Crystal & Space group & Case & Theory & Remark & Result \\
\hline
MgO4Zn3 & P3m1 & biaxial ε∥ = -2.4%, (0001) plane & rigid-ion Morse (force field) & - & average volume per atom 11.5 Å3/atom \\
Ni9PdPt2 & Cmmm & - & DFT-PBEsol & doubtful: it includes the strain energy of another functional's geometry & formation enthalpy -0.02 eV/atom \\
AlBN5Sc3 & Cm & - & PET-OMAD-S (machine-learned potential) & - & lowest zone-centre optic mode frequency (negative when imaginary) 167.0 cm^-1 \\
CGe2Pb2Ta & P3m1 & - & DFT-PBE & - & a-axis lattice constant 3.371 Å; lattice constant c 14.01 Å; mass density 9.064 g cm⁻³; mean nearest-neighbour distance 2.517 Å; shortest bond length from Pb to its first coordination sphere 2.320 Å; longest Pb–X distance (X = first-shell neighbor) 3.371 Å \\